DFT results

## cubic C(111) contacted by Cu(111), coincidence cell 3
r²SCAN+rVV10 with HSE06 band edges results
remark: this method failed a lab check: a barrier's change between two metals on one substrate
electron barrier height: 4.37 eV
hole barrier height: 0.934 eV
expt.: Cu on C (diamond): Schottky barrier for holes 1.5 eV (film, (100) face, 298 to 973 K, B-doped about 1e17 cm-3, I-V thermionic emission fit)

## V(110)/YF3(010)
r²SCAN+rVV10 with HSE06 band edges results
electron barrier height: 3.29 eV

## Zn2SnO4(010) [spinel (110)] contacted by ScSb(100)
r²SCAN+rVV10 with HSE06 band edges results
remark: this method failed a lab check: a barrier's change between two metals on one substrate
electron barrier height: -0.0667 eV
hole barrier height: 2.88 eV

## monolayer MoTe2 on ZrSiSe
r²SCAN+rVV10 with HSE06 band edges results
remark: this method failed a lab check: a barrier's change between two contacts, against spectra
electron barrier height: 1.14 eV
hole barrier height: 0.231 eV

## LiF(100) contacted by FeCo(110)
r²SCAN+rVV10 with HSE06 band edges results
remark: this method failed a lab check: a barrier's change between two metals on one substrate
electron barrier height: 6.12 eV
hole barrier height: 5.73 eV

## MgO(100) contacted by WTe2(001)
r²SCAN+rVV10 with HSE06 band edges results
remark: this method failed a lab check: a barrier's change between two metals on one substrate
electron barrier height: 4.84 eV
hole barrier height: 1.85 eV

## Ir(001)/baddeleyite-structured HfO2(−111)
r²SCAN+rVV10 with HSE06 band edges results
electron barrier height: 2.69 eV

## C49-TiSi2 on CdTe(110)
r²SCAN with HSE06 band edges results
remark: this method failed a lab check: a barrier's change between two contacts on one III–V crystal; this method failed a lab check: a barrier's change between two nitrides or other such compounds on Si or Ge
electron barrier height: 0.133 eV
hole barrier height: 1.11 eV